Crystal	Space group	Theory	Formation energy [eV atom⁻¹]
Na2BaO2	P-3m1	DFT-r2SCAN	-1.91
Cu4Mg3TeO8	C2/m, #12	DFT-HSE06	-1.51